Calculations on Mo2IrSi3 (P4/mmm) (+3% biaxial strain in the (110) plane) with AM05 yield an average volume per atom of 14 Å3/atom. With DFT-LDA, we obtain for HgZnSTe (I212121) an average volume per atom of 26 Å3/atom. Calculations on ScPtC2 (P4/nmm) with HSE06 hybrid DFT yield an average volume per atom of 12 Å3/atom. Calculations on FeCd2Ag (P4/mmm) ((001) plane strained biaxially by +3%) with DFT (PBEsol) yield an average volume per atom of 17 Å3/atom. With WC, we obtain for copper(I) tetracyanoborate (P-43m) an average volume per atom of 16 Å3/atom. With r2SCAN+rVV10, we obtain for PdAu3N (Pm-3m) an average volume per atom of 15 Å3/atom. Calculations on Na2SrPbBr6 (R3) with HSE06 hybrid DFT yield an average volume per atom of 34 Å3/atom. With DFT-LDA, we obtain for NiSnSb (Pmn21) an average volume per atom of 20 Å3/atom. Calculations on ordered Sc0.5Al0.5N (R3m) (P = 4 GPa) with r2SCAN meta-GGA yield an average volume per atom of 12 Å3/atom. With DFT-LDA, we obtain for Rb2Ag2SeTe (P-6m2) (-2% biaxial strain in the (10-10) plane) an average volume per atom of 29 Å3/atom. Calculations on ScVF6 (Fm-3m) with DFT (PBEsol) yield an average volume per atom of 15 Å3/atom. Calculations on TiZn (Cmmm) with optB88-vdW yield an average volume per atom of 15 Å3/atom.